r2SCAN meta-GGA run on Mg1 Ru1 Sn1 (Pmmm), in the unit cell of MgRuGa finished: DOS near E_F (about ±0.2 eV) = 0.364 states/eV per atom, mean magnitude of the group velocity on the Fermi surface = 8.092 10⁵ m/s
TASK run on rutile TaO2 (P42/mnm) finished: DOS near E_F (about ±0.2 eV) = 0.334 states/eV per atom
HSE06 hybrid DFT run on Ag3Al (Cmmm) finished: DOS near E_F (about ±0.2 eV) = 0.243 states/eV per atom, mean magnitude of the group velocity on the Fermi surface = 11.05 10⁵ m/s
mBEEF run on O2 W1 (Fm-3m), at 5 gigapascals finished: DOS near E_F (about ±0.2 eV) = 1.492 states/eV per atom, mean magnitude of the group velocity on the Fermi surface = 1.997 10⁵ m/s
DFT-LDA run on C2 Nb1 V1 (R-3m) finished: DOS near E_F (about ±0.2 eV) = 0.429 states/eV per atom, mean magnitude of the group velocity on the Fermi surface = 4.914 10⁵ m/s
DFT (PBEsol) run on Al6 Cu1 La1 (P4/mmm) finished: DOS near E_F (about ±0.2 eV) = 0.270 states/eV per atom, VRH shear modulus G = 44.30 GPa, Hill Young's modulus E_H = 112.6 GPa, C11 = 115.0 GPa, C12 = 56.59 GPa, C13 = 63.31 GPa
vdW-DF3-opt1 run on NbV2C (Cmcm) finished: DOS near E_F (about ±0.2 eV) = 0.520 states/eV per atom
HSE06 hybrid DFT run on C3 Ge1 Pb4 (I-42m) finished: DOS near E_F (about ±0.2 eV) = 0.032 states/eV per atom
HSE06 hybrid DFT run on CaIn3Zn (I4mm) finished: DOS near E_F (about ±0.2 eV) = 0.199 states/eV per atom
r²SCAN+SOC run on Al1 Nb2 Ta1 (P4/mmm) finished: DOS near E_F (about ±0.2 eV) = 0.582 states/eV per atom
HISS run on WMo3C4 (Pmm2) finished: DOS near E_F (about ±0.2 eV) = 0.128 states/eV per atom
r2SCAN meta-GGA run on Nb2Si (P63/mmc), on the lattice of Hf2Si finished: DOS near E_F (about ±0.2 eV) = 0.875 states/eV per atom, direction-averaged Drude plasma frequency = 4.490 eV, free-carrier plasma energy in the ab plane = 4.523 eV, free-carrier plasma energy in the c direction = 4.424 eV, orientationally averaged ρλ figure of merit = 10.47 10⁻¹⁶ Ω m², basal-plane ρλ = 9.416 10⁻¹⁶ Ω m²
mBEEF run on Au2 Ti1 (I4/mmm), (100) biaxial strain, ε_∥ = +2.4%, ε_⊥ = 0 finished: DOS near E_F (about ±0.2 eV) = 0.485 states/eV per atom, mean magnitude of the group velocity on the Fermi surface = 3.351 10⁵ m/s, spin polarisation near the Fermi level = 44.89 %, highest spin magnetic moment among all atomic sites = 0.551 Bohr magnetons
r2SCAN meta-GGA run on In1 Lu1 Mg2 Y2 (P-3m1), (0001) plane strained biaxially by +0.75% finished: DOS near E_F (about ±0.2 eV) = 0.723 states/eV per atom, E(ε) − E(0) = 1.331 meV atom⁻¹, mean in-plane stress σ_∥ (positive = tensile) = 1.035 GPa
DFT-LDA run on Hg1 In1 Sb1 Se1 (R3m), in the unit cell of HgInAsSe finished: DOS near E_F (about ±0.2 eV) = 0.041 states/eV per atom
DFT (PBEsol) run on Al1 C1 Ti2 (R-3m), (11-20) plane strained biaxially by -1% finished: DOS near E_F (about ±0.2 eV) = 0.364 states/eV per atom, mean magnitude of the group velocity on the Fermi surface = 3.967 10⁵ m/s, E(ε) − E(0) = 2.894 meV atom⁻¹, mean in-plane stress σ_∥ (positive = tensile) = -3.417 GPa
optB88-vdW run on CaF2-type NiSi2, under uniaxial strain of +1% in the [110] direction finished: DOS near E_F (about ±0.2 eV) = 0.308 states/eV per atom, mean magnitude of the group velocity on the Fermi surface = 7.048 10⁵ m/s, E(ε) − E(0) = 0.438 meV atom⁻¹, σ_uniaxial (tensile > 0) = 1.098 GPa
HSE12s run on AuAs (P-3m1) finished: DOS near E_F (about ±0.2 eV) = 0.339 states/eV per atom
HSE06 hybrid DFT run on Au2 Nb1 (P6/mmm), at 12 gigapascals finished: DOS near E_F (about ±0.2 eV) = 0.213 states/eV per atom, mean magnitude of the group velocity on the Fermi surface = 7.928 10⁵ m/s
r2SCAN meta-GGA run on K2 Nb1 O6 Sn1 (Fm-3m) finished: DOS near E_F (about ±0.2 eV) = 0.502 states/eV per atom
DFT (PBEsol) run on Ag3 Cu1 Ti2 (P-6m2), (11-20) plane strained biaxially by -0.75% finished: DOS near E_F (about ±0.2 eV) = 0.737 states/eV per atom, E(ε) − E(0) = 1.380 meV atom⁻¹, mean in-plane stress σ_∥ (positive = tensile) = -1.899 GPa
HSE06 hybrid DFT run on Al3 Cu1 Pt1 Rh1 (Pmm2) finished: DOS near E_F (about ±0.2 eV) = 0.336 states/eV per atom
DFT-LDA run on Co2RhAl (P4/mmm) finished: DOS near E_F (about ±0.2 eV) = 1.775 states/eV per atom, mean magnitude of the group velocity on the Fermi surface = 1.839 10⁵ m/s, spin polarisation near the Fermi level = -48.12 %, highest spin magnetic moment among all atomic sites = 1.401 Bohr magnetons
PBEsol+SOC run on Ca1 In1 La1 Zn3 (P3m1) finished: DOS near E_F (about ±0.2 eV) = 0.798 states/eV per atom
DFT-LDA run on BaCu2 (Fd-3m) finished: DOS near E_F (about ±0.2 eV) = 0.349 states/eV per atom, VRH shear modulus G = 19.28 GPa, Hill Young's modulus E_H = 52.30 GPa, C11 = 87.91 GPa, C12 = 47.11 GPa, C44 = 18.56 GPa
DFT (PBEsol) run on Ge1 Sn1 (P-3m1), (0001) plane strained biaxially by +1.6% finished: DOS near E_F (about ±0.2 eV) = 0.237 states/eV per atom, mean magnitude of the group velocity on the Fermi surface = 3.989 10⁵ m/s, E(ε) − E(0) = 4.134 meV atom⁻¹, mean in-plane stress σ_∥ (positive = tensile) = 1.392 GPa
DFT-LDA run on Mn1 Sn4 (Im-3m) finished: DOS near E_F (about ±0.2 eV) = 0.518 states/eV per atom, spin polarisation near the Fermi level = 10.56 %, highest spin magnetic moment among all atomic sites = 3.341 Bohr magnetons
r2SCAN meta-GGA run on Al1 V1 (R-3m) finished: DOS near E_F (about ±0.2 eV) = 0.829 states/eV per atom, mean magnitude of the group velocity on the Fermi surface = 3.328 10⁵ m/s, E − E(Cmmm) = 193.0 meV atom⁻¹
DFT-LDA run on Al1 C1 V2 (R-3m) finished: DOS near E_F (about ±0.2 eV) = 0.835 states/eV per atom, mean magnitude of the group velocity on the Fermi surface = 2.443 10⁵ m/s
r²SCAN-L run on Cu2 Ni1 Pt1 (P4/mmm) finished: DOS near E_F (about ±0.2 eV) = 1.179 states/eV per atom, mean magnitude of the group velocity on the Fermi surface = 2.807 10⁵ m/s
r2SCAN meta-GGA run on CuInSn (P63mc), on the lattice of AuInSn finished: DOS near E_F (about ±0.2 eV) = 0.454 states/eV per atom, direction-averaged Drude plasma frequency = 6.681 eV, free-carrier plasma energy in the ab plane = 6.859 eV, free-carrier plasma energy in the c direction = 6.309 eV, orientationally averaged ρλ figure of merit = 11.05 10⁻¹⁶ Ω m², basal-plane ρλ = 10.78 10⁻¹⁶ Ω m²
HSE06 hybrid DFT run on B1 CrC, (110) plane strained biaxially by -1.6% finished: DOS near E_F (about ±0.2 eV) = 0.174 states/eV per atom, spin polarisation near the Fermi level = 65.02 %, highest spin magnetic moment among all atomic sites = 2.256 Bohr magnetons, E(ε) − E(0) = 5.607 meV atom⁻¹, mean in-plane stress σ_∥ (positive = tensile) = -6.777 GPa